First-principles data

crystal, space group, theory, compression modulus [GPa]
AlW6, Fmmm, PET-OMAD-S (machine-learned potential), 262
CdTi2SiO6, "P-3m1, No. 164", PET-OMat-S (machine-learned potential), 146
yttrium niobate (YNbO4), "Cmmm, No. 65", MACE-MPA-0 (machine-learned potential), 161
Gd2AuSb4, "P-4m2, No. 115", SevenNet-0 (machine-learned potential), 65